DFT results

Within HSE06 (relaxed in HSE06), interstitial H in amorphous In-Ga-Mg oxide (In:Ga:Mg = 1:1:1) (154-atom sample no. 3) (remark: a learned potential made the glass; not checked against measurements; the RPA puts such levels lower in energy) is found to have a position of the (+1/-1) defect level below the bottom of the conduction band (energetically most favourable site for each charge, hydride centres only at -1) of -0.52 eV and a (+1/-1) charge transition level below the conduction band minimum, between the most stable site of each charge state of -0.21 eV.

N_O in amorphous In-Zn oxide (In:Zn = 5:1) (at the position of a host O atom formerly bound to In (2.04 Å), In (2.07 Å) and In (2.11 Å)) was studied in HISS (remark: a learned potential made the glass; not checked against measurements, and a related check on crystals missed; a single hole may be bound too weakly; one site in one model; includes a lasting rearrangement of the glass), where its (-/0) thermodynamic transition level below the conduction band edge equals -0.10 eV and its (-/0) thermodynamic transition level above the valence band edge equals 2.85 eV.